Calculated properties

crystal; space group; functional; result; experiment
MgHgCl2Br2; Cm; PBE+D3(BJ); E_f -1.24 eV per atom; -
W2SiGe; Pmmm; GGA-PBE; "DOS near EF (about ±0.2 eV) 0.687 states/eV per atom; mean Fermi velocity ⟨vF⟩ 6.256 10⁵ m/s"; -
La3TiO6; P-62m; SevenNet-l3i5 (machine-learned potential); E_f -3.21 eV per atom; -
wurtzite InP; P63mc; LDA; "isotropic aggregate VP 4.867 km/s; transverse wave speed cT in a polycrystalline solid 2.622 km/s; Debye temperature ΘD from the average sound velocity 298.4 K"; "InP (F-43m): Debye temperature = 321 K; InP (zincblende, F-43m): longitudinal speed of sound = 5.13 km/s (300 K), transverse speed of sound = 3.103 km/s (300 K, one of two shear modes)"